compound, space group, functional, remark, ΔE_mix vs. P3̄m1 TiTe₂ and P3̄m1 HfTe₂ [meV per atom]
HfTi₂Te₆ (hafnium titanium telluride), "P3̄1m, no. 162", LDA, doubtful: it includes the strain energy of another functional's geometry, 9.704